First-principles data

Q: What does r2SCAN on r2SCAN+rVV10 geometries give for a surface Ge atom (bonded to 3 Ge, and to S of the adsorbate; 0.7 Å below the adsorbate-free surface's top heavy atom) beside intact adsorbed MeSH on bare Ge(100), with buckled dimers (p(2×2)) (coverage 0.78 per nm²)?
A: The Bader atomic charge q(Ge) in the electronic ground state is 0.14 e and the Bader charge on core-ionised Ge, counting the hole's positive charge is -0.08 e.